Simulation summary

When the band of the torsion of OH bonded to Si (mixed with the torsion of OH bonded to Ge; one mode per cell) at the reacting site before the step Ge-O-H* + Hf(NMe2)4 → Ge-O-Hf(NMe2)3* + HNMe2 (earlier: GeCl4 binds at O-H and loses Cl as HCl, then H2O replaces the grafted group's Cl with OH, releasing HCl (three times)) on α-cristobalite SiO2(101) slab bearing 4.9 single silanols (≡Si-OH) per square nanometer of surface (1.6 nm² cell) is calculated with DFT-PBEsol (remark: not checked against measurements; less sure, as it couples to atoms that were held), the infrared intensity (per cell, field normal to the surface) is 1.3 km/mol. We ran DFT-PBEsol on the band of the bend of SiH bonded to three Si (4 modes per cell) beside the reacting site before the step SiH2Cl2(g) → SiH2Cl* + Cl* (at two bonded surface atoms (bare Si and bare Si)) on Si(110) surface with all other sites capped by H (1.3 nm² cell) (remark: not checked against measurements) and found that its infrared intensity (per cell, field normal to the surface) is 1.6 km/mol.